At the optB88-vdW//rev-vdW-DF2 level, the surface step chd* → cyclo[CH2CHCHCHCHCH]* + H* on the Ru(0001) surface carrying 5.9 preadsorbed Cl per nm² (1.02 nm² cell, chd: 1,3-cyclohexadiene) (remark: the same calculation in rev-vdW-DF2 missed its lab check on clean surfaces' barriers; any barrier to entering the layer is left out) shows a TS energy vs. gas-phase reactant of -0.89 eV.
At the optB88-vdW//rev-vdW-DF2 level, the elementary step Al(C2H5)3* → Al(C2H5)2* + C2H5* on IrAl(110) (Al/Ir termination) precovered with 9.8 F per nm² (in-plane cell area 1.02 nm²) (remark: the same calculation in rev-vdW-DF2 missed its lab check on clean surfaces' barriers; the layer has a lower arrangement that the search missed; the saddle has no imaginary mode on a rigid slab; the surface itself rearranges; the search may have missed a lower arrangement of the layer; may include a further rebuilding of the surface; any barrier to entering the layer is left out) shows a TS energy vs. gas-phase reactant of -2.23 eV.
At the RPBE//rev-vdW-DF2 level, HCOOH* → CHOH* + O* on EtCp-precovered Ir(111) (1.9 EtCp/nm²) (in-plane cell area 1.61 nm²) (remark: any barrier to entering the layer is left out) shows a TS energy vs. gas-phase reactant of 1.57 eV.
At the r2SCAN+rVV10//rev-vdW-DF2 level, the dissociation of adsorbed CH3OH into adsorbed CH3O and H on PF3-precovered Rh(111) (3.0 PF3 per nm²) (in-plane cell area 1.01 nm²) (remark: the same calculation in rev-vdW-DF2 missed its lab check on clean surfaces' barriers; any barrier to entering the layer is left out; the slab's lower magnetic state isn't used) shows a TS energy vs. gas-phase reactant of 0.00 eV.
At the RPBE//rev-vdW-DF2 level, the reaction Sc(MeCp)3* → Sc(cyclo[C(CH2)CHCHCHCH])(MeCp)2* + H* on Al/Sc-terminated Al3Sc(111) precovered with 2.0 (MeCp) per nm² (in-plane cell area 2.03 nm²) (remark: the surface itself rearranges; any barrier to entering the layer is left out) shows a TS energy vs. gas-phase reactant of 2.09 eV.
At the rev-vdW-DF2 level, the reaction Ti(N(CH3)2)3(Cp)* → Ti(N(CH3)2)2(Cp)* + N(CH3)2* on Si/Ti-terminated C54-TiSi2(131) (axes a < b < c) (remark: this method missed its lab check) shows a TS energy vs. gas-phase reactant of -1.13 eV.
At the r2SCAN+rVV10//rev-vdW-DF2 level, the elementary step MoCl5* → MoCl4* + Cl* on the Si termination of Mo3Si(110) at 14.8 nm⁻² H precoverage (in-plane cell area 1.35 nm²) (remark: the same calculation in rev-vdW-DF2 missed its lab check on clean surfaces' barriers; the layer rearranges into a higher form than its reference, and a lower one may exist; a lower path, on which other bonds change too, may exist; any barrier to entering the layer is left out) shows a TS energy vs. gas-phase reactant of -3.36 eV.
At the optB88-vdW//rev-vdW-DF2 level, the reaction Ni(acac)2* → Ni(CH3C(O)CC(CH3)O)(acac)* + H* on Al/Ni-terminated NiAl(110) precovered with 3.0 C2H5 per nm² (1.64 nm² cell, acac: acetylacetonate) (remark: the same calculation in rev-vdW-DF2 missed its lab check on clean surfaces' barriers; any barrier to entering the layer is left out) shows a TS energy vs. gas-phase reactant of -0.24 eV.